First-principles data

[r2SCAN+rVV10] strontium bromide (001)/silicon(100) stack, coincidence cell 2: interface separation energy = 0.599 J/m^2, shortest nearest-neighbor distance across the interface = 2.34 Å, potential step due to the interface dipole = -1.39 eV
[r²SCAN] Zr5Ge3 [P63/mcm, #193]: rigidity modulus = 80 GPa, modulus of elasticity = 200 GPa
[r2SCAN+rVV10] phosphorene on Bi2Te2Se: interfacial binding energy (E_b) = 16.9 meV Å⁻², interfacial distance = 3.53 Å, interface dipole barrier = 0.0542 eV
[r2SCAN+rVV10] P63/mmc Re(0001) on P63/mmc Ru(0001): interface separation energy = 6.57 J/m^2, shortest nearest-neighbor distance across the interface = 2.66 Å, junction contact potential = 0.0738 eV
[r2SCAN+rVV10 with HSE06 band edges] tin dioxide (110) with a praseodymium oxytelluride (101) overlayer (remark: 4f levels left out): valence band offset (Pr2O2Te relative to SnO2) = 3.41 eV, conduction band offset (Pr2O2Te relative to SnO2) = 2.81 eV
[r²SCAN] Ni3Cu/a-Al2O3 (remark: a learned potential made the glass): vacuum work function of the separated metal slab = 4.36 eV, unrelaxed interfacial separation energy per unit area = 1.45 J/m^2
[r2SCAN+rVV10 with HSE06 band edges] MgTe2O5(010) with a hexagonal molybdenum ditelluride (0001) overlayer: valence band offset (MoTe2 relative to MgTe2O5) = 1.10 eV, conduction band offset (MoTe2 relative to MgTe2O5) = -0.962 eV
[r2SCAN+rVV10 with HSE06 band edges] P2/c InNbO4(010) on I-42d AgInS2(101): valence band offset (InNbO4 relative to AgInS2) = -1.98 eV, conduction band offset (InNbO4 relative to AgInS2) = 1.44 eV
[r2SCAN+rVV10] hafnium(0001)/yttrium oxyfluoride (0001) stack: shortest nearest-neighbor distance across the interface = 2.20 Å, potential step due to the interface dipole = 1.94 eV
[r2SCAN+rVV10] Zr2PbC [P63/mmc, #194]: r2SCAN+rVV10 work of adhesion W_ad with Zn(0001) = 3.00 J/m^2, W_ad/W_coh with Zn(0001) (r²SCAN+rVV10) = 2.521
[r2SCAN+rVV10] calcium fluoride (111)/tin monoxide (001) stack, coincidence cell 2: interface separation energy = 0.195 J/m^2, shortest nearest-neighbor distance across the interface = 3.30 Å, potential step due to the interface dipole = -0.0805 eV
[r2SCAN+rVV10] zinc(0001)/palladium diantimonide (111) stack: shortest nearest-neighbor distance across the interface = 2.50 Å